DFT results

| Crystal | Symmetry | System | Theory | Remark | Result |
|---|---|---|---|---|---|
| monoclinic ZrO2 | P21/c | Sc on Zr's site next to interstitial H, charge 0 | r2SCAN meta-GGA | - | Bader charge on a single O atom at 2.9 Å from the defect centre -1.35 e; mean Bader charge on 2 O atoms at 3.1 Å from the defect centre -1.35 e; Bader charge on a single O atom at 3.2 Å from the defect centre -1.30 e; mean Bader charge on 2 Zr atoms at 3.3 Å from the defect centre 2.66 e; Bader charge on a single O atom at 3.6 Å from the defect centre -1.36 e; Bader charge on a single O atom at 3.7 Å from the defect centre -1.36 e |
| baddeleyite-type hafnium(IV) oxide | - | Zr at the Hf position paired with Y at the Hf position, charge state -1 | r2SCAN meta-GGA | - | Bader charge of one O atom 3.0 Å from the defect center (lower value of the 2 types at that distance) -1.36 e; O QTAIM charge (single atom, 3.0 Å from the defect centre, higher-valued of 2 site types there) -1.30 e; Bader charge on a single O atom at 3.3 Å from the defect centre -1.37 e; mean Bader charge on 2 O atoms at 3.8 Å from the defect centre -1.36 e; Bader charge on a single O atom at 4.1 Å from the defect centre -1.36 e; mean Bader charge on 2 O atoms at 4.2 Å from the defect centre -1.35 e |
| α-cristobalite SiO₂(101) slab with single (Q3) silanols at a coverage of 4.9 nm⁻² | - | surface O atom (bonded to H and Si, and to Y of the adsorbate; donating an H bond to O; 0.1 Å below the adsorbate-free surface's top heavy atom) beside the adsorbed product of the step O-H* + YCp3 → O-Y(C5H5)2* + CpH, adsorption density 0.61 nm⁻² | r2SCAN on r2SCAN+rVV10 geometries | the product may have lower forms | Bader effective charge of oxygen in the ground state -1.50 e; q_Bader(O) with the core hole (hole charge included) -0.90 e |